DFT results

DFT (r2SCAN) gives interstitial hydrogen in low-density amorphous InGaZnO4 (5.53 g/cm³) (total charge -1, hydroxyl O with neighbours Ga (1.93 Å) and Zn (2.03 Å), 2.86 Å between H and the next O) (remark: a learned potential made the glass; this method's wavenumbers just missed their lab check) a harmonic O–H stretch wavenumber of 3721 1/cm, a d(O–H) of 0.968 Å and a Bader charge on H of 0.59 e.
DFT (r2SCAN) gives interstitial hydrogen in amorphous gallium zinc oxide (Ga:Zn = 1:5) (-1 charge state, OH with O bonded to Zn×3 (2.05/2.13/2.47 Å), d(H···O) = 2.69 Å to the next O) (remark: a learned potential made the glass; this method's wavenumbers just missed their lab check) a harmonic O–H stretch wavenumber of 3732 1/cm, a d(O–H) of 0.965 Å and a Bader charge on H of 0.54 e.
DFT (r2SCAN) predicts that interstitial H in amorphous In-Ga oxide (In:Ga = 1:5) (charge -1, as a hydroxyl whose O is bonded to Ga at 1.91 Å, Ga at 1.96 Å, with the next O 1.8 Å from H) (remark: a learned potential made the glass; this method's wavenumbers just missed their lab check) has a harmonic O–H stretch wavenumber of 3303 1/cm, a d(O–H) of 0.986 Å and a Bader charge on H of 0.62 e.
DFT (r2SCAN) gives interstitial hydrogen in amorphous gallium zinc oxide (Ga:Zn = 1:2) (+1 charge state, OH with O bonded to Ga (1.90 Å) and Zn×2 (2.04/2.26 Å), d(H···O) = 1.56 Å to the next O) (remark: a learned potential made the glass; this method's wavenumbers just missed their lab check) a harmonic O–H stretch wavenumber of 2785 1/cm, a d(O–H) of 1.011 Å and a Bader charge on H of 0.63 e.